First-principles data

formula	space group	case	functional	remark	result
CsRbCd2P2	P-3m1	neutral Rb vacancy, 24-atom cell	r2SCAN meta-GGA	-	calculated widest gap near the Fermi level 0.782 eV; calculated gap between filled and empty levels 0.000 eV
(001) WPt12 surface	Im-3	3.7 Å thick	BLYP	-	calculated band gap 0.00 eV
Mg4PdAl	-	(100) thin film, thickness ≈ 10 Å, Ag substituted for the outermost Mg	HSE06 hybrid DFT	doubtful	work function 4.30 eV
(0001) Ru5Ni2 surface	R-3m	14.8 Å thick	r2SCAN meta-GGA	-	density of states within about 0.2 eV of the Fermi level 1.314 states/eV per atom
(110) Y6AsN2S2 surface	C2/m	10.6 Å thick	DFT (PBEsol)	-	surface energy 1.17 J/m2
MnI4	P-1	rhenium on the manganese site (Re_Mn), site fraction 1/6	DFT-LDA	doubtful: the moment doesn't fit the electron count, so bands are partly filled on this k-mesh	net spin moment of the cell 18.25 μB; largest spin moment on one atom 3.333 μB
Ca2MgZn3	R-3m	neutral Zn interstitial, 24-atom cell	r2SCAN meta-GGA	doubtful: the result may have an error that comes from the set-up or the analysis	largest shift of a host atom 1.614 Å
Ti2SnPtSe8	C2/m	two-dimensional (2D) nanosheet, 2-layer slab	HISS	-	electron affinity 5.26 eV
(0001) SnSb3 surface	R-3m	11.0 Å thick	HSE06 hybrid DFT	-	calculated band gap 0.00 eV
Fr3CuAg2Sb2	C2/m	-	N12	doubtful: the cell and its end members may not have kept one structure	energy of mixing from Fr3Ag3Sb2 and Fr3Cu3Sb2 in the R-3m structure 0.369 meV/atom
(11-20) HgGaSbTe surface	R3m	6.6 Å thick	HSE06 hybrid DFT	-	calculated smallest direct gap 1.256 eV
TiPd4Ni3Ge4	P-42m	-	r2SCAN meta-GGA	-	volume 14.3 Å³/atom
C40 CrSi2	P6222	tantalum on the chromium site (Ta_Cr), site fraction 1/9	r²SCAN+rVV10	-	net spin moment of the cell 0.938 μB; largest spin moment on one atom 0.324 μB
(11-20) BaSrZn2SiSn surface	P3m1	4.4 Å thick	vdW-DF2	doubtful: it includes the strain energy of another functional's geometry	surface energy 0.70 J/m2
(001) monoclinic GeO2 surface	-	9.6 Å thick	r2SCAN meta-GGA	-	ionization energy 7.95 eV
(11-20) NiAgCu2Al6 surface	P3m1	8.3 Å thick	vdW-DF3-opt1	-	density of states within about 0.2 eV of the Fermi level 0.261 states/eV per atom
(110) ZnTiO3 surface	P-1	11.7 Å thick	optB86b-vdW	-	ionization energy 6.29 eV
Ba2LaRuS5O	I4mm	-	r2SCAN meta-GGA	not the ground state	formation energy -1.74 eV/atom
rhombohedral Sb	R-3m	substitutional iron dopant (Fe_Sb), site fraction 1/32	MN12-SX	-	density of states within about 0.4 eV of the Fermi level 0.161 states/eV per atom
TiSi3C4	Amm2	neutral silicon monovacancy (V_Si) (site 1 of 2), 64 atoms/cell	r2SCAN meta-GGA	-	mean outward shift of the defect site's first shell of neighbours -0.782 Å; largest shift of a host atom 2.353 Å
Ba4Cu2O4IClBr2	Amm2	-	DFT (PBEsol)	doubtful: it relaxed to a cell whose proportions differ from the given one's by over 8%	volume 22.8 Å³/atom
(101) W5Ir4Ni surface	P4/mmm	10.8 Å thick	DFT-LDA	-	work function 4.78 eV
L21 NbRu2Al	-	silver on the aluminum site (Ag_Al), with 25% silver	r2SCAN meta-GGA	-	density of states within about 0.4 eV of the Fermi level 0.516 states/eV per atom
Sc3FeGa3Sn2	P-62m	neutral antisite iron on the gallium sublattice (Fe_Ga), 27 atoms/cell	PBEsol+DMFT	-	largest lasting moment of a d shell in the paramagnet 1.903 μB; largest instantaneous moment of a d shell 2.393 μB